Calculated properties

Task: estimate the DFT (r2SCAN) result for ZnZrTe2 [Amm2].
Answer: elastic stiffness C11 118 GPa, elastic stiffness C12 47.5 GPa, elastic stiffness C13 54.1 GPa, elastic stiffness C22 130 GPa, elastic stiffness C23 48.4 GPa and elastic stiffness C33 53.2 GPa

Q: What does r2SCAN+rVV10 give for CsAu3S2 [P-3m1]?
A: The elastic stiffness C11 is 31.4 GPa, the elastic stiffness C12 is 16.0 GPa, the elastic stiffness C13 is 14.2 GPa, the elastic stiffness C33 is 19.5 GPa, the elastic stiffness C44 is 11.4 GPa and the elastic stiffness C14 is -4.4 GPa.

Task: estimate the DFT (r2SCAN) result for Y4SbPS2 [P2/m].
Answer: elastic stiffness C44 68.6 GPa, elastic stiffness C55 67.6 GPa, elastic stiffness C66 56.9 GPa, elastic stiffness C15 -21.4 GPa, elastic stiffness C25 20.1 GPa and elastic stiffness C35 2.9 GPa

Q: What does DFT (r2SCAN) give for ordered Zr0.25Ti0.75As [P3m1]?
A: The elastic stiffness C11 is 196 GPa, the elastic stiffness C12 is 79.7 GPa, the elastic stiffness C13 is 93.2 GPa, the elastic stiffness C33 is 217 GPa, the elastic stiffness C44 is 117 GPa and the elastic stiffness C14 is -3.1 GPa.

Q: What does DFT (r2SCAN) give for Y4Pt5Zn [C2/m]?
A: The elastic stiffness C46 is 0.6 GPa.

Task: estimate the DFT (r2SCAN) result for orthorhombic RuB2.
Answer: elastic stiffness C11 476 GPa, elastic stiffness C12 189 GPa, elastic stiffness C13 132 GPa, elastic stiffness C22 551 GPa, elastic stiffness C23 153 GPa and elastic stiffness C33 726 GPa

Q: What does DFT (r2SCAN) give for ScHfRuRh [F-43m]?
A: The elastic stiffness C11 is 319 GPa, the elastic stiffness C12 is 109 GPa and the elastic stiffness C44 is 72.0 GPa.

Task: estimate the r2SCAN+rVV10 result for CH4LiO3P [P21/c].
Answer: elastic stiffness C46 -1.3 GPa

Task: estimate the DFT (r2SCAN) result for YNi5 [P6/mmm].
Answer: elastic stiffness C11 258 GPa, elastic stiffness C12 118 GPa, elastic stiffness C13 102 GPa, elastic stiffness C33 325 GPa and elastic stiffness C44 76.6 GPa

Q: What does r2SCAN+rVV10 give for Sn4SiS6 [Cc] (remark: elastically unstable)?
A: The elastic stiffness C11 is 40.9 GPa, the elastic stiffness C12 is 19.6 GPa, the elastic stiffness C13 is 13.6 GPa, the elastic stiffness C22 is 41.5 GPa, the elastic stiffness C23 is 12.8 GPa and the elastic stiffness C33 is 49.3 GPa.

Q: What does DFT (r2SCAN) give for Pt11Al5 [P2/m]?
A: The elastic stiffness C46 is -11.0 GPa.

Task: estimate the DFT (r2SCAN) result for Ca5Pd4Pt [P4/mmm].
Answer: elastic stiffness C11 93.4 GPa, elastic stiffness C12 49.0 GPa, elastic stiffness C13 52.1 GPa, elastic stiffness C33 88.1 GPa, elastic stiffness C44 29.0 GPa and elastic stiffness C66 29.7 GPa

Q: What does DFT (r2SCAN) give for BaRh2Zn [R-3m]?
A: The elastic stiffness C11 is 189 GPa, the elastic stiffness C12 is 84.3 GPa, the elastic stiffness C13 is 23.5 GPa, the elastic stiffness C33 is 115 GPa, the elastic stiffness C44 is 10.1 GPa and the elastic stiffness C14 is -1.2 GPa.

Q: What does r2SCAN+rVV10 give for GaSnON [Pca21]?
A: The elastic stiffness C11 is 145 GPa, the elastic stiffness C12 is 11.6 GPa, the elastic stiffness C13 is 30.9 GPa, the elastic stiffness C22 is 46.0 GPa, the elastic stiffness C23 is 14.2 GPa and the elastic stiffness C33 is 180 GPa.

Q: What does DFT (r2SCAN) give for V2Ga [Cmcm]?
A: The elastic stiffness C44 is 120 GPa, the elastic stiffness C55 is 146 GPa and the elastic stiffness C66 is 82.1 GPa.

Task: estimate the DFT (r2SCAN) result for PuCu2 [Imma].
Answer: elastic stiffness C44 32.8 GPa, elastic stiffness C55 31.2 GPa and elastic stiffness C66 22.4 GPa

Q: What does DFT (r2SCAN) give for Na3Th(PO4)(P2O7) [P-1]?
A: The elastic stiffness C44 is 24.6 GPa, the elastic stiffness C55 is 37.6 GPa, the elastic stiffness C66 is 21.8 GPa, the elastic stiffness C14 is -2.4 GPa, the elastic stiffness C15 is 5.1 GPa and the elastic stiffness C16 is -7.0 GPa.

Task: estimate the DFT (r2SCAN) result for V3AsO9 [Cc].
Answer: elastic stiffness C46 3.1 GPa

Q: What does DFT (r2SCAN) give for Rb2Au3 [Immm]?
A: The elastic stiffness C11 is 68.6 GPa, the elastic stiffness C12 is 36.0 GPa, the elastic stiffness C13 is 17.0 GPa, the elastic stiffness C22 is 99.0 GPa, the elastic stiffness C23 is 17.6 GPa and the elastic stiffness C33 is 45.9 GPa.

Q: What does DFT (r2SCAN) give for LaPdAu11 [C2/m]?
A: The elastic stiffness C46 is -3.3 GPa.

Task: estimate the DFT (r2SCAN) result for V6SiC3 [P21/m].
Answer: elastic stiffness C44 142 GPa, elastic stiffness C55 109 GPa, elastic stiffness C66 131 GPa, elastic stiffness C15 5.8 GPa, elastic stiffness C25 12.2 GPa and elastic stiffness C35 -52.3 GPa

Q: What does r2SCAN+rVV10 give for C6H10N4O8S2Zn [P-1]?
A: The elastic stiffness C11 is 53.0 GPa, the elastic stiffness C12 is 10.3 GPa, the elastic stiffness C13 is 27.3 GPa, the elastic stiffness C22 is 62.5 GPa, the elastic stiffness C23 is 20.9 GPa and the elastic stiffness C33 is 75.6 GPa.

Q: What does r2SCAN+U give for CoVO3 [P-1]?
A: The elastic stiffness C24 is 11.6 GPa, the elastic stiffness C25 is 5.4 GPa, the elastic stiffness C26 is 1.1 GPa, the elastic stiffness C34 is 8.6 GPa, the elastic stiffness C35 is 9.2 GPa and the elastic stiffness C36 is -2.0 GPa.

Q: What does r2SCAN+U+rVV10 give for C2H6FeO6 [P21/c]?
A: The elastic stiffness C11 is 53.0 GPa, the elastic stiffness C12 is 21.4 GPa, the elastic stiffness C13 is 25.4 GPa, the elastic stiffness C22 is 32.3 GPa, the elastic stiffness C23 is 21.2 GPa and the elastic stiffness C33 is 40.6 GPa.